Calculated properties

Crystal & Space group & System & Method & Remark & Result \\
\hline
TaO2(NO3) & P-1 & - & r2SCAN+rVV10 & - & density 5.75 g/cm³; energy above competing phases 22 meV/atom; cohesive energy 5.56 eV/atom \\
NiZr2O5 & C2/c & - & r2SCAN+U & - & net magnetic moment 0.00 μB/atom \\
BaCdInBi2 & P63/mmc & - & r2SCAN+rVV10 & - & formation energy -0.53 eV/atom \\
thiospinel MgTi2S4 & - & - & r2SCAN & the magnetic order is undecided & net magnetic moment 0.29 μB/atom \\
LaHfSbO5 & P2/m & - & r2SCAN+rVV10 & - & volume 15.1 Å³/atom \\
Mo4C & P21/c & - & r2SCAN & - & density 9.56 g/cm³; energy above competing phases 47 meV/atom; cohesive energy 6.06 eV/atom; states at Fermi level 0.55 per eV per atom \\
Fe9Sn & P4/mmm & - & r2SCAN & the magnetic order is undecided & largest atomic moment 2.91 μB; magnetisation 2.20 T; size of the spin polarisation at Fermi level 50 %; lead of parallel spins over the best other order 2 meV per magnetic atom \\
LiAl(SeO4)2(112) surface & P-4 & - & r2SCAN & - & surface energy 0.57 J/m2 \\
Pd8InBi2 & Immm & - & r2SCAN & - & computed band gap 0.00 eV \\
RbK2LiGe3Si(101) surface & Pnma & - & r2SCAN & may be polar & surface energy 0.33 J/m2 \\
SrCa4Si2 & P4/nmm & - & r2SCAN & - & formation energy -0.35 eV/atom \\
CaAg2WS4 & P3 & - & r2SCAN & - & density 5.49 g/cm³; energy above competing phases 79 meV/atom; cohesive energy 4.37 eV/atom \\
Cu2BeO3 & I-4m2 & - & r2SCAN+U, by a search for non-collinear orders & - & net moment with spins free to turn 0.00 μB per formula unit \\
Ru2P & Fm-3m & (211) surface & r2SCAN & - & work function 4.57 eV \\
MoSeF9 & P63 & - & r2SCAN+U+rVV10 & the magnetic order is undecided & net magnetic moment 0.09 μB/atom \\
NiInAlO4 & Imma & - & r2SCAN+U & - & largest atomic moment 1.68 μB; magnetisation 0.00 T; lead of parallel spins over the best other order -6.2 meV per magnetic atom \\